formula; space group; case; method; remark; result
beta-Si3N4; P63/m; B on Si's site next to Ge on Si's site; DFT-r2SCAN; some electrons of B_Si–Ge_Si(-3) may be the host's own; (1-/3-) transition level above the valence band 4.46 eV
Mn3ZnC (manganese zinc carbide); Pm-3m; (100) surface, MnZn termination above Mn2C; DFT-r2SCAN; -; WF 4.05 eV
MgZn7O8; P3m1; (11-20) surface, ending in half a plane of Zn4O4 over MgZn3O4, from the bulk band edges; DFT-r2SCAN; -; ionization potential (IP) 6.26 eV
MgO (magnesium oxide); -; O-site N neighboring Mg-site Na (N(O)–Na(Mg)); DFT-HSE06; N_O–Na_Mg(+4) may not be converged; "(4+/3+) transition level above the valence band 0.21 eV; (4+/3+) transition level below the conduction band 6.34 eV"